DFT results

CoO(EtCp) adsorbed on Co(0001) was studied in optB88-vdW//rev-vdW-DF2 (remark: the same calculation in rev-vdW-DF2 missed its lab check), where its formation energy w.r.t. Co(s) + CH4(g) + H2O(g) + H2(g) equals 5.53 eV.
the CH2CNHC/Ni(111) adsorption system was studied in optB88-vdW//rev-vdW-DF2 (remark: the same calculation in rev-vdW-DF2 missed its lab check), where its ΔE_form with CH4, NH3 and H2 gases as the energy reference equals 4.32 eV.
Within HSE06, an O2 molecule at an interstitial site in amorphous InGaZnO with an In:Ga:Zn ratio of 1:3:6 (EF at CBM, vs. O2(g), site bordering a void, molecular O2 with S = 1 for q = 0, one O without metal bonds, the other with O–Zn bond length 2.43 Å) (remark: a learned potential made the glass; not checked against measurements, and a related check on crystals missed; without dispersion; one site in one model) is found to have a formation energy of the defect in the 0 charge state of 1.13 eV, a formation energy of the defect in the -1 charge state of 0.50 eV and a formation energy of the defect in the -2 charge state of 0.06 eV.
adsorbed Mo(c-CCHCHCHCH)(CH2CHCH2)(CO)2 on Mo(111) was studied in rev-vdW-DF2 (remark: this method missed its lab check; some starts fell apart, so it may be short-lived), where its formation energy w.r.t. Mo(s) + CH4(g) + H2O(g) + H2(g) equals 8.08 eV.
Within optB88-vdW//rev-vdW-DF2, CCHN on the mixed aluminum/nickel-terminated NiAl (110) surface (remark: the same calculation in rev-vdW-DF2 missed its lab check) is found to have a ΔE_form with CH4, NH3 and H2 gases as the energy reference of 3.53 eV.
Al(Me-amd)I adsorbed on Al/Rh-terminated RhAl(110) (Me-amd: N,N'-dimethylacetamidinate) was studied in RPBE//rev-vdW-DF2 (remark: the same calculation in rev-vdW-DF2 missed its lab check; a pose with a barely broken bond is lower; some starts fell apart, so it may be short-lived), where its formation energy relative to Al(s), CH4(g), NH3(g), HI(g) and H2(g) equals 2.05 eV.
the Ir(CH2CCH2)/Ir(211) adsorption system was studied in RPBE//rev-vdW-DF2 (remark: the same calculation in rev-vdW-DF2 missed its lab check), where its E_f [reference phases: Ir(s), CH4(g), H2(g)] equals 3.12 eV.
nitrogen substituting for oxygen in amorphous indium gallium zinc oxide (In:Ga:Zn = 3:2:1) (host O site with Ga/Zn/In/In neighbours originally at 1.89/1.94/2.18/2.49 Å, EF at CB minimum, w.r.t. ½N2 and ½O2) was studied in r2SCAN (remark: a learned potential made the glass; not checked against measurements, and a related check on crystals missed; a single hole may be bound too weakly; one site in one model), where its formation energy of the defect in the 0 charge state equals 4.76 eV.
cyclo-C(CH2CH3)CH2CH2CHCH adsorbed on the Al/Co-terminated CoAl(110) surface was studied in optB88-vdW//rev-vdW-DF2 (remark: the same calculation in rev-vdW-DF2 missed its lab check), where its E_form using CH4 gas and H2 gas as references equals 5.13 eV.
Within optB88-vdW//rev-vdW-DF2, SiH2 adsorbed on Si-terminated ZrSi2(021) (axes c < a < b) (remark: the same calculation in rev-vdW-DF2 missed its lab check) is found to have an E_form using SiH4 gas and H2 gas as references of -0.73 eV.
MoNBr2/β-Mo2N(001) (mixed Mo/N termination) was studied in rev-vdW-DF2 (remark: this method missed its lab check; some starts fell apart, so it may be short-lived), where its formation energy w.r.t. Mo(s) + HBr(g) + NH3(g) + H2(g) equals -3.19 eV.
Within RPBE//rev-vdW-DF2, Ti(CH3C(CH2)CH3)(CH3)Cl2/Al3Ti(110) (Al-terminated) (remark: the same calculation in rev-vdW-DF2 missed its lab check) is found to have a formation energy w.r.t. Ti(s) + CH4(g) + HCl(g) + H2(g) of 1.73 eV.